DFT results

Calculations on gold scandium oxide (Au3ScO6) (P-1, triclinic) with DFT (r2SCAN) yield a m_e* of 2.20 m_0.
With DFT (r2SCAN), we obtain for cesium silver technetium oxide (CsAgTc2O8) (C2/m, monoclinic) a V/N of 18 A^3/atom.
With DFT (r2SCAN), we obtain for Ti6Sn5 intermetallic (P6_3/mmc, hexagonal) an incompressibility of 111 GPa.
Calculations on potassium lithium iron chloride (K2LiFeCl6) (Fm-3m, cubic) with hybrid DFT (HSE06) yield a size of the largest magnetic moment inside any iron atomic sphere of 4.12 μ_B.
With DFT (r2SCAN), we obtain for sodium copper zirconium sulfide (Na2Cu2ZrS4) (C2/m, monoclinic) an elastic stiffness C44 of 10.8 GPa, an elastic stiffness C55 of 14.7 GPa, an elastic stiffness C66 of 21.8 GPa, an elastic stiffness C15 of 7.3 GPa, an elastic stiffness C25 of 1.5 GPa and an elastic stiffness C35 of -0.7 GPa.
Calculations on K2SnSi3O9 (R3, rhombohedral) with DFT (r2SCAN) yield an E_f of -2.7 eV/atom.
Calculations on BaYAuSe2S (Cmcm, orthorhombic) with r2SCAN+rVV10 yield a main component V_zz of the EFG tensor at Ba of 0.79 ×10²¹ V/m², an asymmetry parameter of the electric field gradient at Ba of 0.72, a size of the Ba NMR quadrupolar coupling C_Q of 4.49 MHz, a maximum barium nuclear quadrupole resonance (NQR) frequency of 2.43 MHz, a main component V_zz of the EFG tensor at Y of 2.39 ×10²¹ V/m² and an asymmetry parameter of the electric field gradient at Y of 0.61.
Calculations on NbMnNi14 intermetallic (P4/mmm, tetragonal) with DFT (r2SCAN) yield a ħω_p of 3.23 eV, a √⟨v_F²⟩ of 2.01 ×10⁵ m/s, a product of electrical resistivity ρ and carrier mean free path λ of 13.1 ×10⁻¹⁶ Ω m², a minimum plasma frequency of 2.50 eV, a largest principal plasma frequency of 3.55 eV and a product of bulk resistivity and mean free path (ρ_0λ) along the optimal axis of 11.6 ×10⁻¹⁶ Ω m².